Calculated properties

r2SCAN meta-GGA gives Sc3OsC4 (Immm, No. 71) a modulus of elasticity in shear of 127 GPa, an elastic modulus of 316 GPa, a ν of 0.24, a D_calc of 6.72 g/cm^3, an incompressibility K of 197 GPa and an AU of 0.28.
r2SCAN meta-GGA predicts that SrIn2Sn2 (R-3m) has a modulus of elasticity in shear of 12.1 GPa, an elastic modulus of 32.6 GPa, a ν of 0.35, a D_calc of 6.14 g/cm^3, an incompressibility K of 34.2 GPa and an AU of 0.97.
r2SCAN meta-GGA gives Hf4InC2As (P-6m2, No. 187) a modulus of elasticity in shear of 101 GPa, an elastic modulus of 248 GPa, a ν of 0.23, a D_calc of 11.5 g/cm^3, an incompressibility K of 153 GPa and an AU of 0.02.
r2SCAN+rVV10 predicts that Ba2SrBi2 (Ibam) has a modulus of elasticity in shear of 11.3 GPa, an elastic modulus of 29.5 GPa, a ν of 0.31, a D_calc of 5.64 g/cm^3, an incompressibility K of 24.9 GPa and an AU of 0.44.